Calculated properties

crystal, space group, case, method, remark, result, expt.
4H-SiC, P63mc, "Ti on C's site, on the 2b site with 4 Si neighbours at a mean 1.88 Å", HSE06, less sure for a partly filled d or f shell; the host's gap may be too narrow; this method missed its lab check, ε(+2/+1) − Ev 1.53 eV; Ec − ε(+2/+1) 1.61 eV; ε(+1/0) − Ev 2.56 eV; Ec − ε(+1/0) 0.58 eV; ε(0/-1) − Ev 2.98 eV; Ec − ε(0/-1) 0.16 eV, "SiC (4H, P63mc): defect level below the conduction band 0.12 eV (for Ti, donor), defect level below the conduction band 0.12 eV (for Ti, acceptor, hexagonal site)"
β-trisilicon tetranitride, -, "silicon–nitrogen divacancy (VSi–VN), on the N site with 3 Si neighbours at a mean 1.73 Å, net spin 3 μB at charge +2 and 2 μB at charge +1", DD-r2SCAN, the same atoms are lower as another defect; the spin is unsure, ε(+2/+1) − Ev 1.01 eV; Ec − ε(+2/+1) 5.94 eV, -